Calculated properties

crystal, symmetry, system, functional, remark, result, measured
AgVO3·H2O, "Pnma, No. 62", "point defect W_{V}, at the allowed chemical potentials that minimize its formation energy", r²SCAN+rVV10 with HSE06 band edges, further charges may be stable, formation energy (EF = Eg/2) 0.70 eV, -
Hf3GeO8, I-42m, "Nb on Hf's site, site 4d at 0 0.5 0.25", r²SCAN with HSE06 band edges, further charges may be stable, classical barrier height Eb for nonradiative h⁺ capture at q = 0 2.67 eV, -
Sb(0001)/SiO2(001) (α-cristobalite structure) stack, -, -, r²SCAN+rVV10 with HSE06 band edges, -, Schottky barrier to the conduction band 2.35 eV, -
Ba3Sr2As3, "P6_3/mcm, No. 193", -, r²SCAN+rVV10 shifted to the HSE06 gap, -, calculated E_onset − Eg 0.32 eV; lowest photon energy with direct absorption coefficient α_dir ≥ 10 μm⁻¹ 1.28 eV; ideal solar cell efficiency for a 0.5 μm thick absorber with direct absorption only 19.8 %, -
Al50N50 glass, -, point defect Te_{Al}, HSE06 hybrid DFT, this method failed its lab check in oxides; a learned potential made the glass, standard deviation of the (+3/+2) trap level above EV among sites 0.41 eV; standard deviation of the (+3/+1) trap level above EV among sites 0.26 eV, -
Y3IrGa3Sn2, "P-62m, No. 189", -, r2SCAN meta-GGA, -, main component Vzz of the EFG tensor at Ir 4.80 ×10²¹ V/m²; asymmetry parameter of the electric field gradient at Ir 0.00; Ir NQCC (absolute value) 94.7 MHz; Ir NQR frequency ν_NQR (highest line) 47.4 MHz, -
Rh5Pt, "P4/mmm, No. 123", -, r2SCAN meta-GGA, -, main component Vzz of the EFG tensor at Pt 1.99 ×10²¹ V/m²; asymmetry parameter of the electric field gradient at Pt 0.00, -
Y3SbS, "Cmcm, No. 63", -, r²SCAN+rVV10, -, S NQCC (absolute value) 4.11 MHz; S NQR frequency ν_NQR (highest line) 2.28 MHz, -
4H-SnS2, P63mc, Nb on Sn's site, DD-RSH-CAM, -, E(0/-) - E_VBM 2.00 eV; E_CBM - E(0/-) 0.53 eV, -
chalcopyrite CuInTe2, -, cell and ions relaxed in r2SCAN+rVV10, G0W0 from HSE06, -, calculated band gap Eg 1.23 eV, "band gap 0.95 eV (chalcopyrite, 298 K)"
mullite-type Bi2Al4O9(010) covered by tetragonal BaSrTi2O6(100) [perovskite (110)], -, -, r²SCAN+rVV10, -, work of interfacial separation 0.43 J m-2; interface dipole potential -0.35 eV, -
trirutile MgSb2O6(100) covered by cubic PbS(100), -, -, r²SCAN+rVV10 with HSE06 band edges, this method missed its lab check, CBM of PbS relative to MgSb2O6 0.82 eV, -
TiNi2Pd6, "C2/m, No. 12", -, r²SCAN+SOC, -, magnetic anisotropy energy density 0.033 MJ/m³; magnetic anisotropy energy (MAE) 0.013 meV per magnetic atom, -
TaV2Ir, "P4_2/mmc, No. 131", 193Ir Mössbauer parameters, r2SCAN meta-GGA, -, quadrupole splitting (QS) at the Ir site -1.38 mm/s; main component Vzz of the EFG tensor at Ir -8.80 ×10²¹ V/m²; asymmetry parameter of the electric field gradient at Ir 0.30, -
HfMnPt2, P4/mmm, -, r2SCAN meta-GGA, -, main component Vzz of the EFG tensor at Pt -13.0 ×10²¹ V/m²; asymmetry parameter of the electric field gradient at Pt 0.00, -
HgI2 on GeBi2Te4, -, -, r²SCAN+rVV10 with HSE06 band edges, -, CBM of HgI2 relative to GeBi2Te4 0.904 eV, -
"junction between GaN and In0.3125Al0.375Ga0.3125N, coherently strained to (0001)-oriented GaN", -, -, HSE06+SOC, the electron barrier from the first layer into the second missed its lab check, CBM of In0.3125Al0.375Ga0.3125N relative to GaN -0.463 eV, -
film of Tm on GaN(10-10), -, -, r2SCAN meta-GGA, -, energy per unit interface area -2.45 J m-2, -
EuIrIn4, "Pmma, No. 51", 193Ir Mössbauer parameters, r2SCAN meta-GGA, -, quadrupole splitting (QS) at the Ir site 0.14 mm/s; main component Vzz of the EFG tensor at Ir 0.88 ×10²¹ V/m²; asymmetry parameter of the electric field gradient at Ir 0.47, -
Zr2AuGa3, "Cm, No. 8", -, r2SCAN meta-GGA, -, main component Vzz of the EFG tensor at Au 14.1 ×10²¹ V/m²; asymmetry parameter of the electric field gradient at Au 0.39; Au NQCC (absolute value) 186 MHz; Au NQR frequency ν_NQR (highest line) 95.5 MHz, -
Na3LiMn2O6, "C2/m, No. 12", -, r²SCAN+SOC, -, m_orb(Mn) for M ∥ [0.30 0 1] -0.014 μ_B; Mn orbital moment for magnetization along the b axis -0.013 μ_B, -
TaSe2, P63mc, -, r²SCAN+rVV10, -, visible light transmittance of a 10 nm film 61 %, -
Ba4Hf3S10, I4/mmm, -, r²SCAN+SOC, "The undoped crystal's own electrons and holes change the coefficient by 10 μV/K or more up to 10¹⁹ per cm³ at 900 K, and the second set's often at heavier doping and lower temperature too. Those values hang on the gap, and on giving electrons and holes the same relaxation time. r2SCAN usually makes a gap too narrow. HSE06 gives these bands a gap of 1.43 eV", ratio of c-axis electrical conductivity to relaxation time at 600 K without doping 4.7e-05 ×10¹⁸ per Ω m s; ratio of c-axis electrical conductivity to relaxation time at 900 K without doping 0.0013 ×10¹⁸ per Ω m s, -
Ca3AlN3, "P2_1/c, No. 14", "point defect Fe_{Al}, at the allowed chemical potentials that minimize its formation energy", r²SCAN with HSE06 band edges, further charges may be stable, ΔEf(q = +3) with the Fermi energy at the VBM -2.05 eV; ΔEf(q = +2) with the Fermi energy at the VBM -1.50 eV; ΔEf(q = +1) with the Fermi energy at the VBM -0.63 eV, -